crystal  system  method  remark  transition level above valence band of amorphous Si3N4 (+3/+2) [eV]
N vacancy near the interface of SiO2 on Si3N4 (model 2)  z = 0.0 Å into amorphous Si3N4, with z = 0 at interface 1  HISS  one site in one model; a metastable level in HSE06; the defect moves or rebonds away from this site; includes a wider rearrangement of the stack; its rebonding leaves an atom further out short of a bond; an unsure charge correction; the same calculation in HSE06 missed its lab check  1.71